{"compound": "Ru(CO)₄* + O* → Ru(CO)₃* + CO₂* on Ru(0001) (5.0 O/nm² precoverage)", "system": "cell cross-section 1.59 nm^2", "method": "harmonic transition-state theory on r²SCAN+rVV10//rev-vdW-DF2", "remark": "the same calculation in rev-vdW-DF2 missed its lab check on clean surfaces' barriers; a ligand is bound by another atom than usual; the barrier may be too low, as DFT didn't follow the whole path; DFT didn't follow the whole path; may be too fast, as any rise to the separated fragments isn't counted", "log10 of the forward rate constant in s⁻¹ (200 °C, per site at unit coverages)": -5.7, "log10 of the forward rate constant in s⁻¹ (300 °C, per site at unit coverages)": -2.3, "log10 of the forward rate constant in s⁻¹ (400 °C, per site at unit coverages)": 0.2}
{"compound": "a-In–Ga–Zn–O with cation ratio In:Ga:Zn = 2:3:1", "system": "O atom (bonded to 2 In and 1 Ga; 3.05 Å from the defect) at interstitial H (charge -1; as H on metal; nearest metals In at 1.8 Å, In at 2.1 Å, Ga at 2.7 Å, Ga at 2.8 Å and In at 3.2 Å)", "method": "HSE06 on r²SCAN geometries", "remark": "such values missed their lab check; a learned potential made the glass; the structure isn't a minimum in HSE06; usually not the lowest form at this charge; includes a lasting rearrangement of the glass; the sign means little, as η is near 1", "quadrupole coupling C_Q of ¹⁷O [MHz]": 3.71}
{"compound": "Be/Hf co-doped zinc-blende GaN (4.17% Be and 4.17% Hf, as fractions of cation sites)", "system": "cell and ions relaxed to zero stress, single Ga₄₄Be₂Hf₂N₄₈ SQS cell", "method": "DFT-r2SCAN", "remark": "not checked against measurements", "lattice constant a [Å]": 4.499}
{"compound": "gallium mononitride (GaN)", "system": "S replacing N adjacent to a missing Ga atom, charge +1, spin 3/2, about C3v symmetry, nucleus: Ga with 3 N at 1.92 to 1.93 Å and 1 S at 2.29 Å, 3.32 Å from the atom with the most spin, mean of 3 alike", "method": "PBEsol on HSE06 geometries", "remark": "the ground state is unsure", "quadrupole coupling eQVzz/h of ⁶⁹Ga [MHz]": 30.3, "net spin on the atom (in its Voronoi cell) [electrons]": 0.010}
{"compound": "gas-phase ligand exchange Ni(acac)2 + Al(CH3)3 → Ni(acac)(CH3) + Al(acac)(CH3)2", "system": "acac: acetylacetonate", "method": "ωB97M-V//ωB97X-D3(BJ)", "remark": "not checked against measurements; a ground state's spin is unsure", "transition-state enthalpy at 298 K (relative to the separated reactants, triplet path, step 2 of 2) [kJ/mol]": -56.9}
{"compound": "amorphous Ga2O3", "system": "O atom (bonded to 3 Ga at 1.85 to 1.95 Å) (the 3rd highest in coupling of 4 such), defect-free, quenched sample 7", "method": "DFT-r2SCAN", "remark": "such values missed their lab check; a learned potential made the glass", "quadrupole coupling C_Q of ¹⁷O [MHz]": 5.45, "field-gradient asymmetry η": 0.41}
{"compound": "F₂ on the bare copper (100) surface", "system": "coverage 0.99 per nm², reacted: split into 2 × F (on Cu), 1 F-F bond opened", "method": "RPBE", "shortest bond from adsorbate F to surface Cu [Å]": 2.00}
{"compound": "bixbyite yttrium sesquioxide", "system": "Cu replacing Y, charge -1, spin 1/2, on the Y site with 6 O at a mean 2.28 Å, about C1 symmetry, nucleus: Y with 6 O at 2.24 to 2.37 Å, 3.33 Å from the atom with the most spin", "method": "DFT-HSE06", "net spin on the atom (in its Voronoi cell) [electrons]": -0.001, "net d spin on the atom (in its PAW sphere) [electrons]": -0.002}